Formula	Space group	Case	Functional	Remark	Result
Al4C3NTi8	P2/m, no. 10	N_{i}^{0}, 32-atom cell, μi = μi(pure element)	PBEsol	-	energy of formation -1.31 eV
Ga2Mn2Sn	P-3m1, no. 164	(0001) face, 5.0-Å-thick slab	optPBE-vdW	-	surface energy σ 1.20 J/m²
Cr2GaN	R3m, no. 160	(11-20) face, 4.2-Å-thick slab	GAM	doubtful: it includes the strain energy of another functional's geometry	surface energy σ 1.58 J/m²
Sc3Hf2ZrN6	C2/m	neutral Sc vacancy (site 1 of 2), 36-atom cell, from the pure elements	PBEsol	-	energy of formation 4.44 eV